Calculated properties

According to r2SCAN, an O atom (bonded to 2 Ga and 1 Zn; 2.54 Å from the defect) at interstitial H (charge -1; as a hydroxyl; nearest metals Ga at 2.3 Å, Zn at 2.4 Å, Ga at 2.5 Å, Ga at 2.5 Å and Zn at 2.7 Å) in amorphous Ga-Zn oxide (Ga:Zn = 2:1) (remark: such values missed their lab check; a learned potential made the glass; metals trap two of the electrons; includes a lasting rearrangement of the glass) has a quadrupole coupling C_Q of ¹⁷O of 5.27 MHz and a field-gradient asymmetry η of 0.29.
According to r2SCAN, an O atom (bonded to 4 In at 2.10 to 2.33 Å) in a-In-Ga-O (cation ratio In:Ga = 2:1) (undefected host, quenched structure no. 3) (remark: such values missed their lab check; a learned potential made the glass) has a quadrupole coupling C_Q of ¹⁷O of 2.75 MHz and a field-gradient asymmetry η of 0.41.
At the HSE06 on r2SCAN geometries level, an O atom (of a hydroxyl; neighbours Ga at 1.92 Å (which has 3 O), Zn at 2.09 Å (4 O), Zn at 2.11 Å (4 O); H at 0.984 Å; 0.98 Å from the defect) at an O vacancy holding two H (charge +2; as one H on metal and a hydroxyl; the missing O was bonded to 1 Ga and 3 Zn; nearest metals Ga at 1.6 Å, Zn at 2.1 Å, Zn at 2.1 Å, Zn at 2.6 Å and In at 3.4 Å) in amorphous oxide with a metal composition of In:Ga:Zn = 1:3:6 (remark: such values missed their lab check; a learned potential made the glass) shows a quadrupole coupling C_Q of ¹⁷O of -5.15 MHz and a field-gradient asymmetry η of 0.52.
According to LAK on r2SCAN geometries, an O atom (bonded to 3 In and 1 Ga; 2.89 Å from the defect) at interstitial H (charge -1; as a hydroxyl; nearest metals In at 2.4 Å, Ga at 2.4 Å, Ga at 2.5 Å, Ga at 2.8 Å and Ga at 3.1 Å) in a-In-Ga-O (cation ratio In:Ga = 1:1) (remark: such values missed their lab check; a learned potential made the glass; it may ionize in a larger cell; metals trap two of the electrons, and in HSE06 such forms are almost never as stable as charge +1) has a quadrupole coupling C_Q of ¹⁷O of 4.03 MHz.
At the HSE06 on r2SCAN geometries level, an O atom (bonded to 1 In and 2 Ga at 1.84 to 2.09 Å) in a-In-Ga-O (cation ratio In:Ga = 1:5) (undefected host, quenched structure no. 3) (remark: such values missed their lab check; a learned potential made the glass) shows a quadrupole coupling C_Q of ¹⁷O of 5.05 MHz.
According to r2SCAN, an O atom (bonded to 3 In and 1 Ga at 2.03 to 2.23 Å) in amorphous In-Ga-Zn oxide (In:Ga:Zn = 1:4:1) (defect-free, quenched sample 7) (remark: such values missed their lab check; a learned potential made the glass) has a quadrupole coupling C_Q of ¹⁷O of 2.40 MHz and a field-gradient asymmetry η of 0.43.
According to r2SCAN, an O atom (bonded to 2 In and 1 Ga; 3.88 Å from the defect) at interstitial H (charge +1; as a hydroxyl; nearest metals Ga at 2.4 Å, In at 2.5 Å, Ga at 2.5 Å, Ga at 2.8 Å and Ga at 3.0 Å) in amorphous In-Ga-Zn oxide (In:Ga:Zn = 2:3:1) (remark: such values missed their lab check; a learned potential made the glass; includes a lasting rearrangement of the glass) has a quadrupole coupling C_Q of ¹⁷O of 4.67 MHz and a field-gradient asymmetry η of 0.09.
At the r2SCAN level, an O atom (bonded to 1 In, 1 Ga and 2 Zn; 3.51 Å from the defect) at interstitial H (charge +1; as a hydroxyl; nearest metals Zn at 2.3 Å, Zn at 2.4 Å, Ga at 2.8 Å, Zn at 3.1 Å and Ga at 3.2 Å) in amorphous oxide with a metal composition of In:Ga:Zn = 1:1:2 (remark: such values missed their lab check; a learned potential made the glass) shows a quadrupole coupling C_Q of ¹⁷O of 3.99 MHz and a field-gradient asymmetry η of 0.79.
According to LAK on r2SCAN geometries, an O atom (bonded to 3 Ga; 3.38 Å from the defect) at interstitial H (charge -1; as a hydroxyl; nearest metals Zn at 2.5 Å, Ga at 2.5 Å, Zn at 2.6 Å, Ga at 2.8 Å and Ga at 3.0 Å) in a-Ga-Zn-O (cation ratio Ga:Zn = 5:1) (remark: such values missed their lab check; a learned potential made the glass; metals trap two of the electrons) has a quadrupole coupling C_Q of ¹⁷O of 5.61 MHz.
According to r2SCAN, an O atom (bonded to 1 In, 1 Ga and 1 Zn; 3.24 Å from the defect) at an O vacancy (charge 0; the missing O was bonded to 1 In, 1 Ga and 2 Zn; nearest metals In at 1.7 Å, Zn at 1.9 Å, Zn at 2.2 Å, Ga at 2.6 Å and In at 3.6 Å) in amorphous oxide with a metal composition of In:Ga:Zn = 3:2:1 (remark: such values missed their lab check; a learned potential made the glass; includes a lasting rearrangement of the glass) has a quadrupole coupling C_Q of ¹⁷O of 4.59 MHz and a field-gradient asymmetry η of 0.69.
At the r2SCAN level, an O atom (bonded to 1 In, 1 Ga and 1 Zn; 2.84 Å from the defect) at an O vacancy (charge +2; the missing O was bonded to 2 Ga and 2 Zn; nearest metals Ga at 1.7 Å, Zn at 2.1 Å, Ga at 2.5 Å, Zn at 2.7 Å and Ga at 3.1 Å) in low-density non-crystalline InGaZnO4 (mass density 4.75 g/cm³) (remark: such values missed their lab check; a learned potential made the glass; includes a lasting rearrangement of the glass) shows a quadrupole coupling C_Q of ¹⁷O of 3.98 MHz and a field-gradient asymmetry η of 0.78.
At the HSE06 on r2SCAN geometries level, an O atom (bonded to 1 In and 2 Ga; 3.96 Å from the defect) at interstitial H (charge -1; as H on metal; nearest metals Ga at 1.7 Å, In at 1.9 Å, In at 2.4 Å, Ga at 2.9 Å and Ga at 3.4 Å) in a-In-Ga-O (cation ratio In:Ga = 1:2) (remark: such values missed their lab check; a learned potential made the glass; usually not the lowest form at this charge) shows a quadrupole coupling C_Q of ¹⁷O of 5.02 MHz.
At the r2SCAN level, an O atom (bonded to 2 In and 2 Zn; 3.89 Å from the defect) at interstitial H (charge -1; as a hydroxyl; nearest metals In at 2.5 Å, In at 2.6 Å, In at 2.8 Å, In at 2.9 Å and In at 3.3 Å) in a-In-Zn-O (cation ratio In:Zn = 1:2) (remark: such values missed their lab check; a learned potential made the glass; metals trap two of the electrons, and in HSE06 such forms are almost never as stable as charge +1; includes a lasting rearrangement of the glass; the sign means little, as η is near 1) shows a quadrupole coupling C_Q of ¹⁷O of 1.14 MHz and a field-gradient asymmetry η of 0.95.
At the LAK on r2SCAN geometries level, an O atom (bonded to 1 In and 3 Zn; to 1 In and 4 Zn without the defect; 3.25 Å from the defect) at an O vacancy holding one H (charge -1; as H on metal; the missing O was bonded to 1 In and 3 Zn; nearest metals Zn at 1.9 Å, Zn at 2.0 Å, Zn at 2.1 Å, In at 2.6 Å and Zn at 3.1 Å) in a-In-Zn-O (cation ratio In:Zn = 1:5) (remark: such values missed their lab check; a learned potential made the glass; metals trap two of the electrons, and in HSE06 such forms are almost never as stable as charge +1) shows a quadrupole coupling C_Q of ¹⁷O of -1.97 MHz.
According to HSE06 on r2SCAN geometries, an O atom (bonded to 4 In at 2.07 to 2.55 Å) in a-In-Zn-O (cation ratio In:Zn = 5:1) (undefected host, quenched structure no. 3) (remark: such values missed their lab check; a learned potential made the glass) has a quadrupole coupling C_Q of ¹⁷O of 3.75 MHz.
According to HSE06 on r2SCAN geometries, an O atom (bonded to 2 In and 2 Zn; 2.85 Å from the defect) at an O vacancy holding one H (charge +1; as H on metal; the missing O was bonded to 1 In and 2 Zn; nearest metals Zn at 1.9 Å, In at 1.9 Å, Zn at 2.4 Å, In at 3.4 Å and In at 3.5 Å) in amorphous In-Zn oxide (In:Zn = 2:1) (remark: such values missed their lab check; a learned potential made the glass) has a quadrupole coupling C_Q of ¹⁷O of 3.98 MHz.
At the r2SCAN level, an O atom (bonded to 2 In and 1 Zn at 2.01 to 2.08 Å) in amorphous In-Ga-Zn oxide (In:Ga:Zn = 3:1:1) (defect-free, quenched sample 5) (remark: such values missed their lab check; a learned potential made the glass) shows a quadrupole coupling C_Q of ¹⁷O of 6.16 MHz and a field-gradient asymmetry η of 0.24.
At the r2SCAN level, an O atom (bonded to 2 In and 2 Zn; 3.30 Å from the defect) at an O vacancy holding one H (charge -1; as H on metal; the missing O was bonded to 1 In and 3 Zn; nearest metals In at 1.6 Å, Zn at 2.0 Å, Zn at 2.0 Å, Zn at 2.2 Å and Zn at 3.1 Å) in amorphous oxide with a metal composition of In:Ga:Zn = 2:1:3 (remark: such values missed their lab check; a learned potential made the glass; it may ionize in a larger cell; metals trap two of the electrons, and in HSE06 such forms are almost never as stable as charge +1; the sign means little, as η is near 1) shows a quadrupole coupling C_Q of ¹⁷O of -2.40 MHz and a field-gradient asymmetry η of 0.99.
According to r2SCAN, an O atom (neighbours Zn at 1.94 Å (which has 4 O), Zn at 1.98 Å (4 O), In at 2.14 Å (5 O), In at 2.49 Å (6 O); 2.4 Å from the defect) at interstitial H (charge -1; as H on metal; nearest metals Zn at 1.7 Å, In at 1.9 Å, Zn at 2.2 Å, In at 2.5 Å and Zn at 2.9 Å) in a-In-Zn-O (cation ratio In:Zn = 1:3) (remark: such values missed their lab check; a learned potential made the glass; usually not the lowest form at this charge) has a quadrupole coupling C_Q of ¹⁷O of -1.74 MHz and a field-gradient asymmetry η of 0.73.
According to HSE06 on r2SCAN geometries, an O atom (bonded to 1 Ga and 3 Zn; to 1 Ga and 2 Zn without the defect; 2.76 Å from the defect) at an O vacancy with one H 3.9 Å away (charge -1; as H on metal; the missing O was bonded to 3 Ga; the metals nearest to the vacant site are Ga at 1.3 Å, Ga at 1.5 Å, Zn at 1.8 Å, Zn at 3.2 Å and Zn at 3.3 Å) in amorphous Ga-Zn oxide (Ga:Zn = 1:1) (remark: such values missed their lab check; a learned potential made the glass; metals trap two of the electrons) has a quadrupole coupling C_Q of ¹⁷O of 4.36 MHz.